[N12] Ga1 Nb1 O6 Sr2 (I4/m, no. 87), (1 0 0) face, 8.3 Å film: ionization potential (IP) = 5.61 eV
[r2SCAN] Sc2BiSbO8 (Cmmm), (010) surface, 10.4 Å film: ionization potential (IP) = 7.56 eV
[r²SCAN+rVV10] AgSnCl3 (R-3), (10-10) surface, 4.1 Å film: ionization potential (IP) = 6.47 eV
[r²SCAN+SOC] KZnSb (P-6m2), (11-20) surface, 6.7 Å film: ionization potential (IP) = 3.86 eV
[r²SCAN+rVV10] MgNb2S4 (Pnnm), (001) surface, 5.0 Å film: ionization potential (IP) = 4.61 eV
[LDA] I3 Nb1 Te1 (P2/c, no. 13), 2D slab, 1 layer: ionization potential (IP) = 5.25 eV
[r2SCAN] stishovite (SiO₂), (1 0 1) face, 9.0 Å film: ionization potential (IP) = 7.25 eV; vs measured: SiO2 (amorphous): ionisation energy = 9.4 eV
[HSE06] ZnMoN2 (P63mc), (11-20) surface, 4.3 Å film: ionization potential (IP) = 5.14 eV